Simulation summary

| formula | space group | case | theory | remark | result | experiment |
|---|---|---|---|---|---|---|
| ZnS (zinc sulfide) | P3m1, trigonal | - | r²SCAN | - | centre wavenumber of the strongest Raman band 274 cm-1; area % of the strongest Raman peak 43; absolute Raman efficiency of the dominant peak 15 ×10⁻⁹ per cm per sr; Raman efficiency summed over all modes 35 ×10⁻⁹ per cm per sr; ⟨ε_∞⟩ 5.42 | ZnS (zinc blende, F-43m): electronic permittivity 5.1 |
| LiGaRh4O8 | F-43m | - | r²SCAN | - | V/N 10.9 Å^3/atom | - |
| InAlF4 | C2/c | electrons | r2SCAN + spin-orbit coupling | - | thermopower at 900 K for a doping level of 1e+18 cm⁻³ -721 μV K⁻¹; thermopower at 900 K for a doping level of 1e+19 cm⁻³ -522 μV K⁻¹; thermopower at 900 K for a doping level of 1e+20 cm⁻³ -324 μV K⁻¹; thermopower at 900 K for a doping level of 1e+21 cm⁻³ -134 μV K⁻¹ | - |
| HgCu₂SiSe₄ | Pmn2₁, orthorhombic | - | r2SCAN + spin-orbit coupling | The undoped crystal's own electrons and holes change the coefficient by 10 μV/K or more up to 10¹⁹ per cm³ at 600 K and up to 10²⁰ at 900 K, and the second set's often at heavier doping and lower temperature too. Those values, of which some even have their sign reversed, hang on the gap, and on giving electrons and holes the same relaxation time. r2SCAN usually makes a gap too narrow. HSE06 gives these bands a gap of 1.01 eV | intrinsic carrier concentration at 300 K 1.5e+16 cm^-3; intrinsic carrier concentration at 600 K 8.7e+17 cm^-3; intrinsic carrier concentration at 900 K 4.9e+18 cm^-3 | - |